PBEsol on r2SCAN+rVV10 geometries predicts that a free-standing (001) film of 6 cation layers cut from tetragonal (P42/nmc) ZrO2 (indexed on a 3.6 × 3.6 × 5.2 Å cell, with 2 × (O replaced by NH) on each face per 26 Å² cell) (remark: not checked against measurements) has a surface energy (mean of both faces, relative to the crystal and free NH3 and H2O at 0 K) of 2.63 J/m2, an energy above the monoclinic bulk (space group P21/c), with NH$_3$ and H$_2$O referenced to the free molecules at 0 K of 786.8 meV per cation, a total energy of the corresponding bulk phase relative to the bulk m-phase (P21/c) of 78.7 meV per cation and an E(products) − E(reactants) per O replaced by NH when the bare slab reacts with NH$_3$ and liberates H$_2$O of 1.032 eV.